Formula & Symmetry & Case & Method & Remark & Defect formation energy [eV] \\
\hline
AlGa2InP4 & #1 & neutral gallium vacancy defect (site 2 of 2), 48-atom cell, chemical potentials of the pure elements & HSE06 & doubtful: it includes the strain energy of another functional's geometry & 5.72 \\
Ir2LaTi2 & #139 & neutral titanium interstitial, 25-atom cell, chemical potentials of the pure elements & BEEF-vdW & doubtful: it includes the strain energy of another functional's geometry & 2.32 \\
La3Pd & #63 & neutral lanthanum vacancy defect (15-fold site), palladium-rich, 24 atoms/cell & r²SCAN+SOC & doubtful: it includes the strain energy of another functional's geometry & 1.47 \\
HfN3Ti2 & #129 & neutral hafnium vacancy defect, 48-atom cell, chemical potentials of the pure elements & PET-OMAD-S (machine-learned potential) & - & 2.91 \\
double perovskite La2LiMoO6 & - & neutral molybdenum vacancy defect, 40-atom cell, chemical potentials of the pure elements & HSE06 & - & 7.79 \\
Mn2Fe3PtNi2 & Pm & neutral Fe-on-Pt antisite, 32-atom cell, from the pure elements & MACE-MPA-0 (machine-learned potential) & - & 0.50 \\
Ag3K2RbSb2 & #166 & neutral rubidium vacancy defect, 32-atom cell, chemical potentials of the pure elements & PBEsol & - & 2.08 \\
Sc3Zr3MnSb2 & P-62m & neutral Mn-on-Zr antisite, 27-atom cell, from the pure elements & r²SCAN+rVV10 & doubtful: it includes the strain energy of another functional's geometry & 0.14 \\
Gd2Ge2O7 & #1 & neutral gadolinium vacancy defect (site 2 of 4), 44-atom cell, chemical potentials of the pure elements & SevenNet-0 (machine-learned potential) & - & 13.09 \\
VZn7 & #225 & neutral zinc vacancy defect (next to 2 V and 10 Zn), vanadium-rich, 32 atoms/cell & r²SCAN+D3(BJ)-ATM & doubtful: the cells may be in different spin or electronic states, so their differences needn't come from the stated change & -0.05 \\
Hf2CSn & R-3m & neutral C vacancy, 28-atom cell, from the pure elements & r²SCAN+SOC & doubtful: it includes the strain energy of another functional's geometry & 3.30 \\
Cu5U & #216 & neutral copper vacancy defect (16-fold site), uranium-rich, 24 atoms/cell & PET-OMat-S (machine-learned potential) & - & 1.52 \\